Simulation summary

- HfZrRe4 (P63mc): PET-MAD-S 1.6 (machine-learned potential) enthalpy of formation -0.42 eV/atom
- In10N2AsP5Sb2 (Pm): DFT (r2SCAN) (remark: doubtful: it includes the strain energy of another functional's geometry) enthalpy of formation -0.12 eV/atom
- Al7P3As4 (Cm): PBEsol+D3(BJ) (remark: doubtful: it includes the strain energy of another functional's geometry) enthalpy of formation -0.42 eV/atom
- Sc3HfTi4N8 (C2/m): DFT (PBEsol) enthalpy of formation -1.97 eV/atom
- KCuCl2 (R-3m): PBEsol+D3(BJ) (remark: doubtful: it includes the strain energy of another functional's geometry) enthalpy of formation -1.15 eV/atom
- Ba3IrO6 (C2/m): DFT (r2SCAN) (remark: not the ground state) enthalpy of formation -2.22 eV/atom
- Zr3C2O (C2/m): SevenNet-0 (machine-learned potential) enthalpy of formation -1.52 eV/atom
- Mn5FeCo6 (Cmmm): DFT (r2SCAN) enthalpy of formation -0.17 eV/atom
- La3RhPt2In3 (P-62m): MACE-MPA-0 (machine-learned potential) enthalpy of formation -0.93 eV/atom
- PbGe3Se6 (Pm): rev-vdW-DF2 enthalpy of formation -0.20 eV/atom
- MoReS4 (Cm), freestanding sheet, 1L nanosheet: HSE06+D3(BJ) (remark: doubtful: it includes the strain energy of another functional's geometry) enthalpy of formation -0.66 eV/atom
- La2Mn2Rh3B4 (Fmmm): MACE-MPA-0 (machine-learned potential) enthalpy of formation -0.48 eV/atom
- Ba2Sb2As3P (P1): MACE-MPA-0 (machine-learned potential) enthalpy of formation -0.59 eV/atom
- Sc2SiGeO7 (Imma): LAK (remark: doubtful: it includes the strain energy of another functional's geometry) enthalpy of formation -3.11 eV/atom
- Sc5Ir4In (P4/mmm): PET-OMAD-S (machine-learned potential) enthalpy of formation -0.91 eV/atom
- spinel ZnGa2O4: DFT (PBEsol) enthalpy of formation -1.89 eV/atom
- Ni4In2Sn5Bi (P-42m): hybrid DFT (HSE06) enthalpy of formation -0.16 eV/atom
- MoPb3O8 (Immm): DFT (r2SCAN) enthalpy of formation -1.33 eV/atom
- ScMnSi (P4/nmm): TM (remark: doubtful: it includes the strain energy of another functional's geometry) enthalpy of formation -0.71 eV/atom
- Mg2SiGeO6 (C2/m): hybrid DFT (HSE06) enthalpy of formation -2.41 eV/atom
- In2SiO5 (P-1): SevenNet-0 (machine-learned potential) enthalpy of formation -2.05 eV/atom
- Fr4K2I5Cl (P-3m1): DFT (r2SCAN) enthalpy of formation -1.86 eV/atom
- CaGeO3 perovskite (Pnma): hybrid DFT (HSE06) (remark: doubtful: it includes the strain energy of another functional's geometry) enthalpy of formation -2.30 eV/atom; vs expt.: CaGeO3 (triclinic, P-1): formation enthalpy -1285.3 kJ/mol (298 K)
- CdSiO3 (R-3): hybrid DFT (HSE06) enthalpy of formation -2.10 eV/atom; vs expt.: CdSiO3 (phase not stated): formation enthalpy -1189 kJ/mol (298 K)
- CuGe2P3 (Imm2): hybrid DFT (HSE06) (remark: doubtful: it includes the strain energy of another functional's geometry) enthalpy of formation -0.13 eV/atom
- Ga3TeSeS (Cm), freestanding sheet, 1L nanosheet: r2SCAN+D3(BJ) enthalpy of formation -0.56 eV/atom
- Au7Zn2Ga2 (Imm2): r2SCAN+SOC (remark: doubtful: it includes the strain energy of another functional's geometry) enthalpy of formation -0.12 eV/atom
- Li4Ti4Pt4AlGa3 (I4mm): DFT (r2SCAN) enthalpy of formation -0.58 eV/atom
- Hf2WTiO8 (Cmm2): DFT (r2SCAN) enthalpy of formation -3.15 eV/atom
- BaAg2Te2 (Pnma): hybrid DFT (HSE06) (remark: doubtful: it includes the strain energy of another functional's geometry) enthalpy of formation -0.94 eV/atom
- YBi3O4Se2 (Amm2): hybrid DFT (HSE06) enthalpy of formation -1.49 eV/atom
- Mg4In3 (P63/m): PET-OMat-S (machine-learned potential) enthalpy of formation -0.06 eV/atom